Simulation summary

formula; symmetry; system; theory; remark; result
the gas-phase dissociative electron attachment e⁻ + SiH(SiH3)2 → SiH3SiH⁻ + SiH3; -; -; CCSD(T)//ωB97X-D3(BJ); not checked against measurements; thermochemical threshold at 0 K 0.93 eV
originally adsorbate-free Si(100) with buckled dimer rows in p(2×2) order, with 5.1 F nm⁻² added by adsorption; -; removal of one surface atom as SiF2(g), in-plane supercell area: 1.18 nm2; r²SCAN+rVV10; "not checked against measurements; an upper bound"; minimum removal energy over the sites sampled, any ligands coming from the surface 4.79 eV
PtSi; Pnma; (100) surface, outer planes as cut: Si/Pt2/Si/Si at depths of 0.0/1.0/2.0/2.8 Å, axes: 5.7 × 3.6 × 6.0 Å; optB88-vdW//rev-vdW-DF2; not checked against measurements; E_surf 1.5 J m⁻²
HfZrO₄ (HZO); P2₁, No. 4; P interstitial (Pᵢ), atomically ordered alloy; DD-RSH-CAM; -; "nearest-neighbor P-O distance (charge state +5) 1.67 Å; nearest-neighbor P-O distance (charge state +3) 1.56 Å; nearest-neighbor P-O distance (charge state +1) 1.63 Å; nearest-neighbor P-O distance (charge state -1) 1.68 Å"
bare CoSi2(111), ending in a Si-Co-Si trilayer; -; "surface Co atom (bonded to 7 Si, and to Si of the adsorbate; 0.6 Å below the adsorbate-free surface's top heavy atom) beside intact adsorbed Si(OEt)4, coverage 0.91 per nm²"; PBEsol ΔSCF on r²SCAN+rVV10 geometries; its lab check passed, but had no case like this; Co 2p3/2 chemical shift referenced to the substrate's own Co 2p3/2 line 0.29 eV
D023 zirconium trialuminide; I4/mmm, No. 139; tetragonal D0₂₃ phase, Pearson symbol tI16; r²SCAN+SOC + Boltzmann transport; the same calculation in r2SCAN missed its lab check; "phonon-limited electrical resistivity along a at 373 K 11.1 μΩ cm; ρph along the c axis at 373 K 21.9 μΩ cm; orientationally averaged phonon-limited resistivity at 373 K 13.3 μΩ cm"
the reaction Rh(Me-amd)(CO)2* + O* → Rh(CH3NC(CH3)NCH2)(CO)2* + OH* on Rh(111); -; Me-amd: N,N'-dimethylacetamidinate; harmonic transition-state theory on r²SCAN+rVV10//rev-vdW-DF2; "the same calculation in rev-vdW-DF2 missed its lab check on barriers; the slab's lower magnetic state isn't used"; "log10(kf/s⁻¹) at 200 °C, per site at unit coverages -1.3; log10(kf/s⁻¹) at 300 °C, per site at unit coverages 1.1; log10(kf/s⁻¹) at 400 °C, per site at unit coverages 2.8"
electron-attachment-induced fragmentation of gaseous P(SH) into SH⁻ and a neutral phosphorus atom; -; -; r²SCAN-D4//ωB97X-D3(BJ); "not checked against measurements; a ground state's spin is unsure"; thermochemical threshold at 0 K 0.64 eV
one Ni atom on a free-standing trigonal-prismatic (1H) WS₂ monolayer missing one S atom from its upper face; -; -; HSE06+rVV10 on r²SCAN+rVV10 geometries; not checked against measurements; "ΔE‡ for downward passage through the sheet, relative to the landing site on the upper face 5.04 eV; energy barrier for penetration through the sheet from below, measured from the landing site 3.60 eV"
amorphous SiO₂ sandwiched between W(110) electrodes with 1.8 additional O atoms/nm²; -; "W atom (bonded to 1 O at 2.34 Å and 10 W at 2.65 to 3.18 Å; in the electrode's outer plane) in a stack"; r²SCAN; "one small model of the interface; the stack has a lower, rebuilt form"; ground-state net Bader charge on the tungsten atom 0.20 e
ion-pair production in the gas phase (e + InBr₃(CO) → InBr₂(CO)⁺ + Br⁻ + e); -; -; ωB97M-V//ωB97X-D3(BJ); not checked against measurements; thermochemical threshold at 0 K 7.44 eV
yttrium aluminum germanide (Y₂AlGe₃); Pnma, No. 62; r²SCAN meta-GGA geometry, axes labelled c, a, b from longest to shortest; HSE; -; "ρ₀λ product along a (constant mean free path approximation) 15.8 ×10⁻¹⁶ Ω m²; ρ₀λ product along b (constant mean free path approximation) 42.9 ×10⁻¹⁶ Ω m²; product of bulk resistivity and electron mean free path for current along c, with constant mean free path 55.6 ×10⁻¹⁶ Ω m²; resistivity times electron mean free path (same λ for all states, from the directional mean of the conductivity) 28.7 ×10⁻¹⁶ Ω m²"
ferroelectric lithium tantalate; -; H interstitial (Hᵢ); DD-RSH-CAM; -; "nearest-neighbor H-O distance (charge state +1) 0.97 Å; nearest-neighbor H-Ta distance (charge state -1) 1.71 Å"
bare RuAl (110) substrate; -; "surface Al atom (bonded to 6 Ru and 4 Al, and to N of the adsorbate; level with the adsorbate-free surface's top heavy atom) beside intact adsorbed pyrrole, adsorbed at an areal density of 1.00/nm²"; PBEsol ΔSCF on r²SCAN+rVV10 geometries; "its lab check passed, but had no case like this; its calibration, in a metal, may not carry over"; Al 2p3/2 binding energy (referenced to the Fermi level, calibrated to one measured line) 72.28 eV
bixbyite indium sesquioxide; -; Cu interstitial (Cuᵢ); DD-RSH-CAM; "a lower state may be missing; less sure for a partly filled d or f shell; the host's gap may be too wide; this method missed its lab check"; "(+/2+) defect level above the top of the valence band 3.13 eV; (+/2+) defect level below the bottom of the conduction band 0.54 eV"
freestanding HfO₂ membrane with (001) faces and 8 cation layers, derived from the polar oIII polymorph (Pca2_1); -; polar axis c, each side gains 2 H₂O for every 26 Å² cell, face names follow the film's polarization when cut; r²SCAN+rVV10; "not checked against measurements; the film left that phase as it relaxed, and what it became depends on the search"; "mean bond distance from O to its 3 nearest-neighbor cations at the surface the polarization points toward 2.08 Å; average Bader charge on O atoms bonded to 3 cations at the positively polarized surface -1.29 e; mean distance from OH to its 2 neighboring cations at the surface with positive polarization charge 2.18 Å; mean net charge from Bader analysis of OH with 2 cation neighbours on the polarisation's positive face -0.69 e"
zinc-blende cadmium(II) sulfide; -; P-on-Cd substitution (PCd); DD-RSH-CAM; this charge state isn't settled; "nearest-neighbor P-S distance (charge state +3) 2.07 Å; displacement of P from the lattice site in charge state +3 0.01 Å; nearest-neighbor P-S distance (charge state +1) 2.17 Å; displacement of P from the lattice site in charge state +1 0.11 Å"
4-formula-unit perovskite SrTiO₃ cell containing 1 In and 1 Nb in place of Ti atoms; -; lowest-energy config. found, stress = 0, SG P1, pseudocubic a ≤ b ≤ c, single domain, 0 K, const. strain; GGA-PBEsol; "the same calculation in r2SCAN+rVV10 missed its lab check; functionals disagree on how polar it is; the cell is polar, so this may be a frozen ferroelectric's response; omits the quantum motion that keeps real SrTiO3 non-polar"; "orientationally averaged static dielectric constant 75.0; static dielectric constant ε0 in the a direction 52.0; static permittivity in the b direction 64.7; zero-frequency relative permittivity for E ∥ c 108"
alpha-quartz silicon dioxide; -; B–Sn defect pair (BSi–SnSi), charge 0, spin 1/2, about C1 symmetry, nucleus: O with 1 B at 1.49 Å and 1 Si at 1.65 Å, 2.1 Å from the atom with the most spin; HSE; -; PAW-sphere p spin population of the atom 0.370 electrons
BH adsorbed on Mo(111); -; -; r²SCAN+rVV10//rev-vdW-DF2; the same calculation in rev-vdW-DF2 missed its lab check; formation energy referenced to gas-phase BH₃ and H₂ -1.96 eV
In-Ga-Zn oxide (amorphous, 2:1:1 metal atomic ratio); -; "O atom (neighbours Ga at 1.89 Å (which has 3 O), Zn at 1.98 Å (4 O), In at 2.09 Å (5 O); 2.6 Å from the defect) at an O vacancy (charge 0; the missing O was bonded to 2 In and 1 Ga; nearest metals Ga at 1.6 Å, In at 1.7 Å, In at 2.2 Å, Zn at 3.8 Å and In at 3.9 Å)"; LAK ΔSCF on r²SCAN geometries; "not checked against measurements; a learned potential made the glass"; O 1s core-level shift (CLS) from the mean O binding energy in the pristine film 0.04 eV
gas-phase reaction Al(C2H5)2Cl → Al(C2H5)2 + Cl; -; -; CCSD(T)//PBE0-D3(BJ); not checked against measurements; heat of reaction, ΔH, at 298 K 508.5 kJ mol⁻¹
bare W(110); -; "C atom (in C5H5; bonded to H and 2 C, and to W of the surface; C-C 1.47 to 1.49 Å, C-surface W 2.14 Å; one of 2 alike) of the adsorbed product of the step RuCp2 → Ru(C5H5)* + C5H5*, coverage 0.88 per nm²"; RPBE ΔSCF on r²SCAN+rVV10 geometries; "its lab check passed, but had no case like this; the product may have lower forms"; C 1s binding energy (referenced to the Fermi level, calibrated to one measured line) 283.68 eV
amorphous InGaZnO4 of low density (5.53 g/cm³); -; In atom (bonded to 5 O at 2.07 to 2.24 Å), defect-free, quenched sample 7; r²SCAN; "such values missed their lab check, which had only other elements; a learned potential made the glass"; "¹¹⁵In quadrupolar coupling constant C_Q 289 MHz; quadrupolar asymmetry parameter ηQ 0.77"